Computed values

| Formula | Functional | Result |
|---|---|---|
| MgCu2-type YNi2 (100) with a tetragonal InBi (001) overlayer | r2SCAN+rVV10 | work of separation 2.19 J/m²; minimum interfacial distance 2.65 angstrom; interfacial contact potential 1.67 eV |
| cubic GaAs (110) with a cubic PbSe (100) overlayer | r2SCAN+rVV10 | work of separation 0.375 J/m²; minimum interfacial distance 2.52 angstrom; potential step due to the interface dipole -0.371 eV |
| tetragonal Ga2AsP (100) [zincblende (110)] with a hexagonal LaSeF (10-10) overlayer | r2SCAN+rVV10 | work of separation 0.562 J/m²; minimum interfacial distance 1.91 angstrom; potential step due to the interface dipole -0.626 eV |
| P-3m1 CaMg2As2(10-11) on Pm-3m BaSnO3(100), fit 2 | r2SCAN+rVV10 | work of separation 1.76 J/m²; minimum interfacial distance 2.02 angstrom; potential step due to the interface dipole -0.294 eV |
| rhombohedral InGaZnO4 (11-20) with a loellingite FeAs2 (010) overlayer | r2SCAN+rVV10 | work of separation 0.765 J/m²; minimum interfacial distance 1.75 angstrom; potential step due to the interface dipole 0.329 eV |
| cubic Si (100) with a scheelite-type SrZnF4 (001) overlayer | r2SCAN+rVV10 | work of separation 1.17 J/m²; minimum interfacial distance 1.66 angstrom; potential step due to the interface dipole -0.760 eV |
| cubic CsBr (110) with a trigonal Te (10-10) overlayer | r2SCAN+rVV10 | work of separation 0.300 J/m²; minimum interfacial distance 3.47 angstrom; potential step due to the interface dipole 0.545 eV |
| orthorhombic TiSi (210) with a fcc Ni (100) overlayer, coincidence cell 2 | r2SCAN+rVV10 | work of separation 4.50 J/m²; minimum interfacial distance 2.18 angstrom; interfacial contact potential 0.568 eV |